Relaxed structures from a DFT study of these cases:
- a C dangling bond (backed by three Si) with added Cl near the interface of Al2O3 on 4H-SiC(0001)
- a C dangling bond (backed by three Si) near the interface of Al2O3 on 4H-SiC(0001)

They can include metastable forms and reference structures, such as a clean host or a free molecule. Learned potentials proposed many of the starting structures, and made any amorphous part.

A periodic cell (Al50C75ClH3O81Si75), relaxed in r2SCAN:
285
Lattice="11.0974 0 0 -0.4268 11.0892 0 0.2194 0.2714 24.2736" pbc="T T T"
C 8.169 0.799 0.136
C 4.257 4.416 0.187
C 6.489 6.641 0.219
C 0.422 8.193 0.183
C 5.574 9.617 0.186
C 0.044 0.084 0.297
C 5.144 1.498 0.342
C 10.333 3.043 0.349
C 7.266 3.709 0.303
C 3.408 7.503 0.295
C 8.659 8.913 0.255
C 2.58 10.466 0.307
C 2.189 2.315 0.424
C 1.268 5.219 0.352
C 9.407 5.915 0.566
Si 6.478 0.258 0.802
Si 4.724 6.176 0.756
Si 6.875 8.391 0.797
Si 8.589 2.494 0.855
Si 5.565 3.241 0.891
Si 1.685 6.994 0.865
Si 3.914 9.195 0.913
Si 0.86 9.886 0.88
Si 8.978 10.684 0.858
Si 3.473 1.054 1.015
Si 0.45 1.807 0.96
Si 2.614 4.042 1.018
Si 7.63 5.401 0.996
Si 9.902 7.715 0.966
Si 10.736 4.672 1.101
C 6.452 0.283 2.736
C 4.718 6.209 2.711
C 6.89 8.424 2.722
C 0.479 1.776 2.836
C 8.579 2.503 2.777
C 5.567 3.249 2.792
C 7.698 5.452 2.849
C 1.726 6.95 2.778
C 9.859 7.675 2.829
C 3.876 9.189 2.788
C 0.894 9.906 2.778
C 9.007 10.653 2.764
C 3.451 1.041 2.856
C 2.595 4.011 2.866
C 10.704 4.728 2.923
Si 1.741 0.532 3.449
Si 9.85 1.282 3.43
Si 6.867 2.01 3.396
Si 5.978 4.975 3.427
Si 3.027 5.746 3.425
Si 8.136 7.192 3.426
Si 5.168 7.931 3.368
Si 2.17 8.673 3.414
Si 10.279 9.423 3.418
Si 7.298 10.149 3.386
Si 4.33 10.895 3.427
Si 3.884 2.771 3.466
Si 0.897 3.491 3.497
Si 8.978 4.213 3.469
Si 0.045 6.463 3.477
C 1.744 0.533 5.331
C 9.852 1.283 5.324
C 6.862 2.015 5.302
C 3.879 2.762 5.343
C 8.99 4.231 5.347
C 5.997 4.981 5.317
C 3.027 5.729 5.32
C 8.143 7.197 5.315
C 5.162 7.931 5.28
C 2.173 8.671 5.31
C 10.281 9.418 5.308
C 7.293 10.147 5.29
C 4.312 10.891 5.314
C 0.896 3.495 5.364
C 0.04 6.46 5.351
Si 6.444 0.288 5.931
Si 3.454 1.03 5.946
Si 5.592 3.254 5.945
Si 7.71 5.473 5.946
Si 4.732 6.217 5.944
Si 9.85 7.696 5.945
Si 6.862 8.428 5.932
Si 3.885 9.163 5.93
Si 0.893 9.897 5.943
Si 8.995 10.645 5.933
Si 0.464 1.765 5.959
Si 8.562 2.506 5.952
Si 2.605 4 5.961
Si 10.704 4.73 5.968
Si 1.749 6.951 5.957
C 6.435 0.285 7.814
C 3.454 1.033 7.824
C 0.469 1.767 7.838
C 8.559 2.51 7.838
C 5.598 3.26 7.828
C 2.605 3.995 7.842
C 10.706 4.728 7.845
C 7.721 5.478 7.825
C 4.736 6.214 7.831
C 1.748 6.94 7.839
C 9.851 7.697 7.819
C 6.859 8.426 7.82
C 3.879 9.163 7.824
C 0.896 9.891 7.824
C 8.995 10.647 7.816
Si 5.167 1.53 8.441
Si 10.712 11.122 8.445
Si 8.13 0.779 8.453
Si 2.182 2.266 8.462
Si 10.273 2.994 8.457
Si 7.296 3.769 8.479
Si 4.316 4.487 8.463
Si 1.319 5.216 8.477
Si 9.426 5.977 8.461
Si 6.446 6.7 8.474
Si 3.454 7.44 8.467
Si 0.463 8.166 8.463
Si 8.564 8.922 8.454
Si 5.584 9.653 8.471
Si 2.6 10.4 8.457
C 8.11 0.775 10.346
C 5.166 1.542 10.308
C 10.261 2.982 10.337
C 9.443 5.993 10.329
C 8.561 8.931 10.329
C 10.717 11.109 10.324
C 2.188 2.27 10.369
C 7.303 3.789 10.394
C 4.315 4.48 10.357
C 1.318 5.197 10.379
C 6.453 6.694 10.36
C 3.446 7.433 10.361
C 0.473 8.154 10.354
C 5.574 9.647 10.376
C 2.601 10.41 10.354
Si 0.465 1.753 10.913
Si 8.541 2.498 10.91
Si 0.899 9.877 10.948
Si 8.988 10.65 10.918
Si 6.397 0.288 10.986
Si 3.478 1.048 10.957
Si 5.6 3.254 10.957
Si 2.612 3.993 10.965
Si 10.679 4.724 10.961
Si 4.75 6.21 10.965
Si 1.743 6.912 10.976
Si 9.848 7.715 10.967
Si 6.86 8.415 11.009
Si 3.866 9.153 10.963
Si 7.774 5.533 11.052
H 0.496 1.702 12.386
O 10.57 4.681 12.545
H 4.71 6.186 12.458
O 9.076 10.741 12.55
O 6.183 0.346 12.617
O 3.616 1.115 12.628
O 8.419 2.447 12.568
O 5.564 3.166 12.624
O 2.749 4.004 12.644
O 1.841 6.868 12.639
O 9.748 7.892 12.617
O 6.893 8.278 12.607
O 3.743 9.237 12.616
O 0.892 9.698 12.591
O 8.002 5.696 12.686
Al 4.257 10.82 13.483
Al 3.913 2.83 13.612
Al 8.116 7.442 13.557
Al 9.572 1.061 13.748
Al 6.881 2.358 13.746
Al 9.324 4.129 13.662
Al 2.03 8.495 13.661
Al 10.189 9.447 13.68
Al 2.58 5.443 13.92
O 10.316 2.645 14.127
O 10.531 11.156 14.379
O 7.964 1.036 14.596
O 5.1 1.885 14.642
O 7.71 3.775 14.589
O 8.687 8.941 14.575
O 2.732 10.184 14.58
O 3.924 4.375 14.742
O 2.917 7.1 14.724
O 0.482 8.72 14.726
O 2.103 1.797 14.753
Al 1.159 11.15 14.802
O 1.264 4.608 14.929
Al 0.723 2.869 14.99
O 9.743 5.224 15.082
O 5.192 10.382 15.089
O 7.633 6.839 15.247
Al 7.901 5.135 15.734
Al 6.674 11.171 15.738
Al 0.141 5.533 15.952
Al 3.861 9.603 16.044
Al 8.163 8.424 16.184
Al 4.742 1.404 16.283
Al 4.44 4.402 16.423
Al 2.863 7.167 16.486
Al 0.419 8.652 16.53
O 0.688 10.744 16.535
O 11.052 2.426 16.585
O 0.988 6.913 16.624
O 6.228 4.369 16.757
O 2.336 8.89 16.792
O 6.406 1.38 16.874
O 4.554 7.986 16.854
O 7.344 10.011 16.866
O 9.749 8.622 17.016
O 3.525 11.105 17.006
O 4.046 2.792 17.165
O 8.814 5.031 17.341
O 3.251 5.535 17.262
Al 0.32 0.979 17.503
O 0.308 4.745 17.611
Al 6.885 2.932 17.698
Al 10.054 3.558 17.698
O 7.333 7.457 17.732
Al 1.966 10.438 17.825
O 8.577 2.576 17.982
Al 5.663 7.769 18.227
Al 8.667 6.463 18.331
O 1.894 1.086 18.371
Al 1.853 5.191 18.388
O 9.742 11.211 18.422
Al 3.263 2.152 18.612
O 0.613 9.16 18.58
Al 7.079 10.356 18.627
Al 9.898 9.263 18.785
O 5.56 9.469 18.909
O 10.65 2.584 19.164
O 2.332 3.582 19.202
O 9.86 7.417 19.186
Al 9.182 1.409 19.317
O 2.767 9.942 19.291
O 6.268 3.497 19.392
O 7.376 0.853 19.453
O 4.596 1.205 19.468
O 8.241 9.465 19.54
O 5.463 6.461 19.579
O 1.682 6.414 19.659
Al 4.332 10.484 19.668
O 8.356 5.578 19.884
Al 1.747 8.474 19.859
Al 6.647 5.139 20.011
Al 0.966 2.871 20.111
Al 5.838 2.087 20.468
O 3.291 8.086 20.689
Al 9.55 6.764 20.75
O 9.645 0.948 21.045
O 1.513 1.405 21.027
O 10.247 9.665 20.972
Al 4.42 6.893 21.084
O 0.549 4.194 21.193
Al 8.507 9.411 21.346
Al 1.476 5.805 21.434
O 4.516 10.319 21.428
O 0.07 7.085 21.541
O 8.211 7.634 21.521
O 1.396 9.378 21.513
Al 10.806 11.314 21.459
O 4.296 2.608 21.568
O 3.408 5.469 21.61
O 6.613 5.134 21.819
O 6.912 2.185 21.88
O 5.697 7.88 21.918
O 7.26 10.49 21.973
Al 3.054 9.363 22.07
Al 2.943 1.459 22.151
O 9.159 3.198 22.155
Al 8.369 1.153 22.336
Al 6.965 6.83 22.538
Al 0.022 8.683 22.486
Al 5.795 9.655 22.483
Al 7.546 3.735 22.619
Al 3.855 4.067 22.637
Al 10.736 3.833 22.735
O 0.367 0.464 23.138
Cl 9.422 5.773 23.051
O 9.357 9.188 23.115
O 2.799 11.001 23.07
O 2.535 2.813 23.218
O 1.187 5.234 23.205
O 3.451 8.043 23.154
H 5.332 1.771 23.522

A periodic cell (Al50C75ClH3O81Si75), relaxed in r2SCAN:
285
Lattice="11.0974 0 0 -0.4268 11.0892 0 0.2194 0.2714 24.2736" pbc="T T T"
C 8.158 0.799 0.123
C 10.314 3.128 0.135
C 7.299 3.762 0.193
C 4.261 4.436 0.164
C 6.477 6.664 0.206
C 5.562 9.628 0.202
C 0.038 0.057 0.299
C 5.156 1.519 0.329
C 1.298 5.253 0.316
C 3.42 7.519 0.307
C 0.399 8.276 0.316
C 8.614 8.918 0.333
C 2.567 10.471 0.323
C 2.209 2.329 0.397
C 9.441 6.021 0.678
Si 6.466 0.267 0.817
Si 0.433 1.868 0.806
Si 8.61 2.545 0.756
Si 5.591 3.278 0.838
Si 4.724 6.184 0.766
Si 6.848 8.401 0.834
Si 7.68 5.452 0.94
Si 1.681 7.028 0.863
Si 3.906 9.21 0.932
Si 8.962 10.696 0.887
Si 3.478 1.075 1.01
Si 2.619 4.067 1
Si 0.876 9.927 0.995
Si 10.729 4.713 1.057
Si 9.89 7.774 1.124
C 6.458 0.301 2.739
C 0.475 1.796 2.743
C 8.595 2.533 2.711
C 4.727 6.224 2.716
C 6.881 8.437 2.748
C 5.595 3.274 2.752
C 7.714 5.475 2.821
C 1.736 6.973 2.782
C 3.876 9.208 2.804
C 9.007 10.676 2.781
C 3.468 1.057 2.851
C 2.612 4.023 2.851
C 10.734 4.734 2.897
C 9.866 7.737 2.942
C 0.904 9.944 2.851
Si 1.748 0.578 3.441
Si 9.859 1.317 3.393
Si 6.888 2.037 3.364
Si 3.909 2.793 3.441
Si 8.997 4.237 3.433
Si 6.002 4.996 3.409
Si 3.034 5.76 3.42
Si 8.137 7.211 3.449
Si 5.166 7.946 3.384
Si 2.178 8.693 3.441
Si 7.299 10.167 3.399
Si 4.336 10.913 3.435
Si 0.909 3.501 3.462
Si 0.057 6.478 3.486
Si 10.286 9.468 3.482
C 1.754 0.571 5.327
C 9.866 1.312 5.3
C 6.879 2.037 5.279
C 3.9 2.784 5.325
C 0.91 3.507 5.341
C 9.003 4.253 5.323
C 6.011 5.001 5.305
C 3.037 5.748 5.317
C 8.146 7.217 5.332
C 5.166 7.953 5.292
C 2.181 8.693 5.33
C 7.303 10.168 5.298
C 4.321 10.912 5.32
C 0.054 6.477 5.358
C 10.292 9.457 5.352
Si 6.455 0.314 5.927
Si 3.467 1.058 5.941
Si 8.576 2.53 5.932
Si 5.609 3.275 5.929
Si 2.617 4.016 5.944
Si 7.722 5.49 5.938
Si 4.742 6.235 5.94
Si 6.868 8.449 5.941
Si 3.893 9.185 5.943
Si 9.003 10.68 5.942
Si 0.474 1.791 5.952
Si 10.717 4.744 5.953
Si 1.761 6.969 5.963
Si 9.86 7.718 5.95
Si 0.907 9.932 5.956
C 6.445 0.309 7.813
C 3.465 1.057 7.822
C 0.479 1.788 7.832
C 8.572 2.529 7.822
C 5.612 3.279 7.816
C 2.617 4.013 7.828
C 10.718 4.745 7.834
C 7.735 5.497 7.817
C 4.747 6.237 7.827
C 1.761 6.963 7.843
C 9.864 7.72 7.823
C 6.869 8.45 7.826
C 3.889 9.188 7.837
C 0.912 9.92 7.836
C 9.004 10.675 7.823
Si 5.177 1.552 8.438
Si 10.283 3.012 8.446
Si 4.328 4.508 8.447
Si 8.138 0.803 8.453
Si 2.192 2.288 8.456
Si 7.315 3.788 8.46
Si 1.332 5.236 8.465
Si 9.441 5.998 8.453
Si 6.459 6.72 8.468
Si 3.466 7.463 8.473
Si 0.475 8.191 8.466
Si 8.576 8.945 8.455
Si 5.595 9.676 8.476
Si 2.613 10.428 8.47
Si 10.723 11.146 8.45
C 8.116 0.794 10.348
C 5.178 1.564 10.309
C 10.272 2.998 10.324
C 4.329 4.502 10.339
C 9.46 6.014 10.321
C 8.572 8.951 10.332
C 10.727 11.132 10.331
C 2.198 2.294 10.364
C 7.327 3.809 10.37
C 1.333 5.22 10.364
C 6.466 6.714 10.353
C 3.457 7.458 10.371
C 0.484 8.179 10.357
C 5.583 9.667 10.383
C 2.612 10.44 10.375
Si 0.476 1.776 10.915
Si 8.556 2.515 10.901
Si 5.627 3.284 10.916
Si 2.625 4.018 10.95
Si 10.697 4.74 10.938
Si 8.997 10.67 10.917
Si 6.402 0.305 10.997
Si 3.488 1.085 10.97
Si 7.79 5.551 11.035
Si 4.764 6.23 10.961
Si 1.75 6.933 10.975
Si 9.86 7.735 10.97
Si 6.872 8.434 11.009
Si 3.876 9.179 10.977
Si 0.906 9.899 10.963
H 0.508 1.729 12.39
O 10.608 4.681 12.52
H 4.732 6.198 12.452
O 6.17 0.347 12.629
O 8.438 2.456 12.561
O 5.627 3.226 12.583
O 2.775 4.035 12.627
O 1.823 6.886 12.639
O 9.752 7.913 12.625
O 6.905 8.292 12.608
O 3.743 9.277 12.635
O 0.885 9.706 12.607
O 9.08 10.755 12.552
O 3.632 1.184 12.65
O 8.016 5.706 12.666
Al 4.045 2.955 13.545
Al 4.221 10.863 13.484
Al 9.364 4.138 13.634
Al 8.123 7.438 13.553
Al 2.011 8.511 13.679
Al 10.155 9.471 13.691
Al 9.569 1.079 13.752
Al 6.91 2.388 13.752
Al 2.546 5.451 13.926
O 10.331 2.652 14.124
O 10.466 11.148 14.434
O 7.967 1.049 14.602
O 5.175 2.012 14.619
O 7.75 3.787 14.575
O 8.678 8.943 14.601
O 2.71 10.169 14.627
O 3.958 4.437 14.694
O 2.87 7.123 14.722
O 0.472 8.82 14.783
O 2.022 1.682 14.909
Al 1.072 11.063 14.913
O 1.269 4.567 14.952
O 9.768 5.289 14.983
Al 0.707 2.819 15.053
O 7.617 6.839 15.221
O 5.093 10.598 15.213
Al 7.961 5.154 15.69
Al 6.711 11.221 15.797
Al 0.118 5.504 15.961
Al 3.772 9.665 16.113
Al 4.78 1.332 16.19
Al 8.121 8.415 16.193
Al 4.483 4.398 16.372
Al 2.83 7.181 16.479
O 10.931 2.397 16.617
O 0.96 6.906 16.592
Al 0.358 8.621 16.593
O 0.562 10.704 16.668
O 6.266 4.409 16.754
O 4.508 8.06 16.81
O 6.422 1.401 16.9
O 2.279 8.903 16.886
O 7.354 10.032 16.901
O 4.104 2.763 17.052
O 9.687 8.491 17.105
O 3.4 11.181 17.084
O 8.953 5.088 17.241
O 3.289 5.538 17.191
Al 0.187 0.977 17.587
O 0.382 4.692 17.602
Al 6.847 2.965 17.702
O 7.262 7.483 17.659
Al 10.061 3.585 17.756
Al 1.85 10.425 17.933
O 8.531 2.684 18.126
Al 5.609 7.797 18.181
Al 1.948 5.101 18.335
Al 8.591 6.482 18.262
O 1.793 1.139 18.463
Al 3.35 2.042 18.464
O 9.629 11.237 18.567
O 0.542 9.034 18.657
Al 7.102 10.333 18.692
Al 9.85 9.026 18.919
O 5.523 9.484 18.901
O 2.471 3.504 19.083
O 10.679 2.579 19.21
O 6.098 3.421 19.344
O 9.745 7.231 19.342
Al 9.128 1.497 19.416
O 2.617 9.984 19.431
O 7.366 0.828 19.546
O 4.597 1.123 19.454
O 5.342 6.469 19.46
O 8.036 5.453 19.59
O 1.852 6.379 19.582
O 8.188 9.323 19.599
Al 4.256 10.413 19.715
Al 6.399 5.083 19.907
Al 1.739 8.31 19.864
Al 1.16 2.624 19.975
Al 5.87 2.005 20.445
O 3.377 8.128 20.621
Al 9.33 6.08 20.721
Al 4.442 6.878 21.014
O 1.53 1.186 21.069
O 10.175 9.734 21.06
O 9.563 1.199 21.233
O 11.005 5.889 21.196
O 1.048 3.774 21.268
Al 1.653 5.524 21.259
Al 8.471 9.126 21.391
Al 11.082 0.331 21.453
O 3.536 5.39 21.492
O 8.239 7.324 21.529
O 4.447 10.318 21.479
O 4.384 2.506 21.57
O 1.282 8.806 21.61
O 9.125 4.327 21.74
O 6.435 5.121 21.741
O 7.078 2.24 21.827
O 5.727 7.856 21.836
O 7.212 10.318 21.945
Al 3.008 1.371 22.121
Al 2.953 9.261 22.056
Al 8.185 0.898 22.382
Al 7.597 3.866 22.476
Al 10.839 4.323 22.458
Al 6.899 6.754 22.526
Al 5.696 9.559 22.509
Al 3.901 4.021 22.607
Al -0.071 9.121 22.765
O 2.665 10.892 23.069
O -0.099 11.02 23.128
O 2.683 2.714 23.22
O 1.453 5.225 23.151
O 3.588 8.072 23.158
O 9.203 9.106 23.175
Cl 10.063 6.42 23.254
H 5.343 1.769 23.509

A periodic cell (Al50C75ClH3O81Si75), relaxed in r2SCAN:
285
Lattice="11.0974 0 0 -0.4268 11.0892 0 0.2194 0.2714 24.2736" pbc="T T T"
C 8.177 0.83 0.122
C 10.322 3.159 0.197
C 7.318 3.793 0.17
C 4.291 4.504 0.188
C 6.473 6.709 0.215
C 0.438 8.285 0.228
C 5.575 9.679 0.206
C 0.034 0.177 0.296
C 5.18 1.579 0.342
C 1.305 5.293 0.333
C 3.427 7.611 0.345
C 8.669 8.965 0.268
C 2.616 10.566 0.348
C 2.227 2.404 0.388
C 9.46 6.046 0.596
Si 6.486 0.315 0.812
Si 8.61 2.562 0.771
Si 4.727 6.257 0.785
Si 6.883 8.46 0.799
Si 0.465 1.91 0.881
Si 5.611 3.327 0.851
Si 7.686 5.487 0.904
Si 1.7 7.079 0.868
Si 0.878 9.986 0.873
Si 8.996 10.741 0.882
Si 3.501 1.149 1.03
Si 2.644 4.121 1.009
Si 3.926 9.287 0.967
Si 10.748 4.761 1.081
Si 9.93 7.822 1.054
C 6.472 0.348 2.739
C 8.606 2.572 2.715
C 4.737 6.281 2.722
C 6.905 8.485 2.725
C 0.497 1.865 2.783
C 5.613 3.326 2.758
C 7.738 5.52 2.789
C 1.749 7.02 2.781
C 3.897 9.269 2.828
C 0.913 9.992 2.779
C 9.019 10.714 2.777
C 3.482 1.125 2.865
C 2.626 4.081 2.858
C 10.739 4.788 2.902
C 9.886 7.771 2.885
Si 1.761 0.618 3.431
Si 9.874 1.354 3.396
Si 6.899 2.077 3.37
Si 9.005 4.278 3.432
Si 6.019 5.048 3.401
Si 3.048 5.814 3.428
Si 8.158 7.257 3.421
Si 5.186 8.002 3.382
Si 2.186 8.75 3.422
Si 10.306 9.508 3.445
Si 7.314 10.211 3.393
Si 4.35 10.971 3.443
Si 3.922 2.849 3.454
Si 0.927 3.558 3.482
Si 0.07 6.53 3.479
C 1.764 0.601 5.319
C 9.875 1.346 5.299
C 6.889 2.075 5.28
C 3.909 2.828 5.333
C 9.013 4.288 5.318
C 6.026 5.042 5.297
C 3.047 5.789 5.32
C 0.063 6.515 5.35
C 8.161 7.252 5.31
C 5.181 7.992 5.288
C 2.189 8.733 5.317
C 10.305 9.486 5.325
C 7.313 10.204 5.292
C 4.333 10.955 5.324
C 0.921 3.551 5.351
Si 6.467 0.349 5.926
Si 3.475 1.094 5.94
Si 0.485 1.823 5.949
Si 8.586 2.564 5.931
Si 5.62 3.314 5.93
Si 7.734 5.527 5.933
Si 4.755 6.274 5.938
Si 9.871 7.752 5.941
Si 6.882 8.483 5.932
Si 3.903 9.224 5.937
Si 0.915 9.963 5.949
Si 9.017 10.708 5.931
Si 2.628 4.058 5.954
Si 10.726 4.783 5.954
Si 1.77 7.01 5.961
C 6.457 0.338 7.807
C 3.471 1.081 7.82
C 0.488 1.81 7.828
C 8.581 2.556 7.818
C 5.619 3.307 7.815
C 2.624 4.042 7.835
C 10.724 4.771 7.832
C 7.741 5.523 7.813
C 4.754 6.263 7.824
C 1.767 6.989 7.843
C 9.87 7.742 7.814
C 6.878 8.474 7.816
C 3.898 9.214 7.832
C 0.916 9.943 7.829
C 9.016 10.697 7.815
Si 8.151 0.825 8.444
Si 5.184 1.576 8.431
Si 10.292 3.035 8.442
Si 8.583 8.966 8.448
Si 2.198 2.311 8.454
Si 7.32 3.811 8.461
Si 4.336 4.534 8.452
Si 1.335 5.26 8.469
Si 9.446 6.02 8.453
Si 6.464 6.746 8.463
Si 3.473 7.489 8.472
Si 0.478 8.215 8.463
Si 5.608 9.704 8.468
Si 2.615 10.447 8.467
Si 10.732 11.167 8.453
C 8.132 0.807 10.336
C 5.18 1.577 10.301
C 10.28 3.008 10.316
C 4.333 4.518 10.346
C 9.458 6.02 10.323
C 6.466 6.732 10.344
C 8.577 8.959 10.323
C 10.734 11.14 10.34
C 2.203 2.305 10.358
C 7.328 3.817 10.373
C 1.33 5.231 10.371
C 3.462 7.478 10.371
C 0.48 8.19 10.353
C 5.603 9.695 10.371
C 2.61 10.446 10.371
Si 0.482 1.788 10.915
Si 8.567 2.524 10.896
Si 5.626 3.292 10.925
Si 2.627 4.026 10.946
Si 9.002 10.672 10.915
Si 6.421 0.335 10.98
Si 3.488 1.086 10.956
Si 10.69 4.743 10.95
Si 7.78 5.559 11.029
Si 4.767 6.25 10.963
Si 1.75 6.948 10.969
Si 9.855 7.738 10.965
Si 6.878 8.448 11.007
Si 3.898 9.204 10.971
Si 0.909 9.898 10.983
H 0.521 1.746 12.389
O 10.563 4.631 12.53
H 4.741 6.215 12.453
O 6.222 0.442 12.626
O 3.628 1.167 12.635
O 8.451 2.438 12.557
O 5.615 3.193 12.596
O 2.773 4.006 12.624
O 1.791 6.882 12.625
O 9.725 7.881 12.62
O 6.908 8.301 12.605
O 3.846 9.322 12.608
O 0.877 9.67 12.629
O 9.057 10.712 12.552
O 7.963 5.704 12.656
Al 4.039 2.882 13.533
Al 4.27 10.867 13.483
Al 9.349 4.008 13.646
Al 8.08 7.376 13.551
Al 6.893 2.262 13.709
Al 1.919 8.41 13.721
Al 10.111 9.381 13.709
Al 9.559 0.984 13.784
Al 2.531 5.338 13.955
O 10.33 2.548 14.147
O 10.438 11.042 14.452
O 7.955 0.965 14.614
O 5.106 1.865 14.615
O 7.717 3.686 14.569
O 8.654 8.855 14.642
O 2.665 10.036 14.605
O 3.934 4.318 14.712
O 2.83 6.999 14.719
O 0.393 8.668 14.79
O 1.996 1.55 14.945
Al 1.05 10.938 14.903
O 1.248 4.447 14.961
O 9.737 5.165 14.998
Al 0.696 2.697 15.095
O 5.113 10.443 15.145
O 7.587 6.739 15.214
Al 7.937 5.052 15.69
Al 6.674 11.124 15.791
Al 0.089 5.384 15.962
Al 3.77 9.534 16.038
Al 4.712 1.268 16.23
Al 8.064 8.295 16.211
Al 4.446 4.281 16.391
Al 2.807 7.07 16.477
O 0.939 6.773 16.602
Al 0.311 8.475 16.63
O 0.511 10.515 16.645
O 10.919 2.269 16.653
O 6.223 4.292 16.756
O 4.489 7.949 16.761
O 2.25 8.773 16.828
O 6.371 1.308 16.895
O 7.34 9.94 16.898
O 3.433 11.017 17.036
O 4.009 2.667 17.109
O 3.268 5.425 17.183
O 9.603 8.155 17.217
O 8.925 4.996 17.267
Al 0.19 0.811 17.566
O 0.352 4.576 17.596
Al 6.83 2.865 17.704
O 7.203 7.383 17.651
Al 10.025 3.475 17.766
Al 1.88 10.293 17.859
O 8.504 2.563 18.125
Al 5.568 7.741 18.143
Al 8.64 6.473 18.214
Al 1.915 5.013 18.314
O 1.803 0.938 18.385
O 9.585 11.134 18.517
Al 3.223 1.986 18.552
O 0.49 8.873 18.634
Al 7.094 10.239 18.688
O 5.494 9.412 18.878
Al 9.851 8.896 19.091
O 2.364 3.445 19.163
O 10.614 2.566 19.271
O 6.057 3.354 19.333
O 2.66 9.751 19.311
Al 9.154 1.369 19.43
O 7.326 0.736 19.549
O 4.525 1.094 19.489
O 7.834 5.477 19.525
O 1.905 6.294 19.513
O 5.191 6.472 19.458
O 9.765 6.999 19.514
O 8.128 9.178 19.604
Al 4.221 10.384 19.637
Al 6.225 5.041 19.868
Al 1.615 8.139 19.876
Al 0.988 2.846 20.143
Al 5.906 1.93 20.439
Al 8.961 6.019 20.756
O 3.081 8.105 20.902
O 10.154 9.498 20.93
Al 4.327 6.965 20.983
O 1.575 1.437 21.078
O 0.692 4.282 21.128
O 9.67 0.954 21.155
Al 1.693 5.835 21.362
O 0.724 7.368 21.396
Al 8.447 9.112 21.422
O 4.445 10.307 21.4
Al -0.154 11.18 21.519
O 4.473 2.578 21.601
O 3.522 5.462 21.566
O 8.089 7.316 21.606
O 9.147 4.435 21.726
O 6.381 5.072 21.736
O 7.2 2.211 21.779
O 5.603 7.851 21.849
O 1.221 9.887 21.777
O 7.203 10.285 21.98
Al 3.046 1.518 22.131
Al 2.911 9.51 22.115
Al 8.334 0.844 22.367
Al 7.591 3.842 22.454
Al 0.072 8.661 22.504
Al 5.643 9.579 22.517
Al 4.011 4.095 22.627
Al 6.734 6.734 22.559
Al 10.852 4.239 22.662
Cl 10.083 6.453 23.123
O 9.332 9.175 23.115
O 2.923 11.142 23.14
O 11.214 0.595 23.163
O 2.673 2.876 23.198
O 1.378 5.236 23.169
O 3.563 8.33 23.246
H 5.359 1.822 23.523
